DFT results

Crystal; Space group; System; Functional; Remark; Magnetic moment [μB/atom]
Co3Pd; Imm2; -; PBE; -; 1.4
CaMnSi; P4/nmm; (100) facet, 9.8 Å thick film; PBE+D2; -; 0.8
cobalt aluminide; R-3m; -; PBEsol; -; 0.3
CoCuNi; Imm2; (010) facet, 7.2 Å thick film; PBEsol; -; 0.8
Br6OsRb2; Fm-3m; (111) facet, 11.9 Å thick film; WC; -; 0.2
manganese(II) oxide; -; thin film exposing the (001) face, roughly 11 Å in thickness, outermost Mn sites occupied by Ni; PBEsol; -; 1.6
CoMnPb; P63/mmc; (11-20) facet, 9.0 Å thick film; PBE; -; 1.7
MoCrSi2; P21; (001) surface, 4.7 Å film; LDA; -; 0.0
FeNi; -; thin film exposing the (001) face, ~9 Å thick ({110} of the parent cubic lattice), outermost Fe replaced by Cu; r²SCAN; -; 1.4
vanadium dioxide; -; thin film exposing the (100) face, roughly 11 Å in thickness, outermost O sites occupied by S; vdW-DF2; -; 0.3
LaNaNi2O4; Amm2; (010) facet, 3.6 Å thick film; PBE; -; 0.1
iron rhodium; -; thin film exposing the (110) face, slab thickness of about 11 Å; PBEsol; -; 2.1
α′-CoFe; -; (110) facet, 10.0 Å thick film; r²SCAN; -; 2.4
chromium phosphide; -; thin film exposing the (001) face, roughly 9 Å in thickness, outermost P sites occupied by Sb; PBE; -; 0.5
CdCoO2; R-3m; -; r²SCAN; -; 0.8
FeMnP2Te6; R3; -; r²SCAN+rVV10; -; 0.5
CoRu; P2/m; -; PBE; doubtful; 0.4
C2FeN2S2; C2/m; ultrathin sheet, layer number N = 1; rev-vdW-DF2; -; 0.6
chromium tantalate; Cmmm; -; AM05; -; 0.5
FeNiPt2; Pmmm; -; RPBE; -; 1.1
NiAs-type chromium monotelluride; P63/mmc; (10-10) facet, 3.5 Å thick film; LDA; -; 2.0
Fe3Mn; P4/mmm; -; PBE; -; 1.8
Fe5Mn; C2/m; (100) facet, 13.6 Å thick film; PBEsol; -; 2.0
Br2GaNiS2; Pmm2; ultrathin sheet, layer number N = 1; LDA; doubtful; 0.0
AlCoNiRu; F-43m; (110) facet, 4.1 Å thick film; PBEsol; -; 0.7
VPtSe2Te2; Cm; -; PBE+D3(BJ); -; 0.2
CoFe2Mn2; C2/m; (100) facet, 5.7 Å thick film; RPBE; -; 2.7
NiPt; R-3m; (11-20) facet, 5.4 Å thick film; PBEsol; -; 0.6
CrHf4N6Ti; Cmmm; -; PBEsol; -; 0.2
L21 Co2FeSi; -; (110) facet, 7.9 Å thick film; PBE; -; 1.3
CoPt; Pmma; (001) surface, 18.2 Å film; AM05; -; 1.2
AsFe2I; P4mm; ultrathin sheet, number of layers: 4; rev-vdW-DF2; -; 1.2